We ran r²SCAN+rVV10 with HSE06 band edges on an α-Pt<sub>2</sub>Si (100)/cubic chromium nitride (100) Schottky contact (remark: this method failed a lab check: a barrier's change between two metals on one substrate) and found that its n-type barrier height is 0.69 eV and its p-type barrier height is 0.92 eV.